Simulation summary

the vapor-phase conversion of Mo(CH3)2F4 and Al(CH3)3 into Mo(CH3)3F3 and Al(CH3)2F by exchange of ligands was studied in ωB97X-D3(BJ), where its reacting Mo-F bond length in reactant 1 equals 1.87 Å, its Mayer bond order in reactant 1 of the Mo–F bond involved in the reaction equals 0.94, its Hirshfeld atomic charge on molybdenum in reactant 1 equals 0.97 e, its r(Al-C) for the reacting bond of reactant 2 equals 1.96 Å, its MBO(Al–C) for the reacting bond in the second reactant equals 1.05 and its Hirshfeld charge on Al in the second reactant equals 0.59 e. Within ωB97X-D3(BJ), the gas-phase reactant complex of MoOF4 + CH3CH(CH3)OH -> MoO(CH3CH(CH3)O)F3 + HF (protolysis) (singlet) is found to have a distance between the Mo and F atoms whose bond is broken in the reaction of 1.85 Å, a Mo–F Mayer BO (bond cleaved in the reaction) of 0.88, a distance between the H and O atoms whose bond is broken in the reaction of 0.97 Å, a H–O Mayer BO (bond cleaved in the reaction) of 0.95, a molybdenum–oxygen distance for the bond that the reaction forms of 2.35 Å and a bond order (Mayer) of the Mo–O bond formed on going from reactants to products of 0.25. the gas-phase ligand exchange MoH(O)2F + SiH4 → MoH2(O)2 + SiH3F was studied in ωB97X-D3(BJ), where its reacting Mo-F bond length in reactant 1 equals 1.85 Å, its Mayer bond order in reactant 1 of the Mo–F bond involved in the reaction equals 0.82, its Hirshfeld atomic charge on molybdenum in reactant 1 equals 0.97 e, its r(Si-H) for the reacting bond of reactant 2 equals 1.48 Å, its MBO(Si–H) for the reacting bond in the second reactant equals 0.96 and its Hirshfeld charge on Si in the second reactant equals 0.29 e. Within ωB97X-D3(BJ), the transition state for the gas-phase ligand-exchange reaction MoF6 + GeH4 → MoHF5 + GeH3F (singlet path) is found to have a breaking Mo–F bond length of 2.04 Å, a Mayer bond order (MBO) of the Mo–F bond being broken of 0.55, a breaking Ge–H bond length of 1.77 Å, a Mayer bond order (MBO) of the Ge–H bond being broken of 0.31, a forming Mo–H bond length of 1.76 Å and a Mayer bond order (MBO) of the Mo–H bond being formed of 0.62. the gas-phase protolysis transition state [MoF5···HN(CH3)2]‡ leading to Mo(N(CH3)2)F4 + HF (doublet path) was studied in ωB97X-D3(BJ), where its breaking Mo–F bond length equals 2.38 Å, its Mayer bond order (MBO) of the Mo–F bond being broken equals 0.33, its breaking H–N bond length equals 1.53 Å, its Mayer bond order (MBO) of the H–N bond being broken equals 0.17, its forming Mo–N bond length equals 1.98 Å and its Mayer bond order (MBO) of the Mo–N bond being formed equals 0.94.